Computed values

compound	system	functional	smallest ∠(F–Si–N) [deg]	maximum F-Si-N angle [deg]	angle subtended at Si by two N atoms [deg]
gaseous SiF3(Me-amd)	name: (N,N'-dimethylacetamidinato)trifluorosilane	ωB97X-D3(BJ)	91	163	68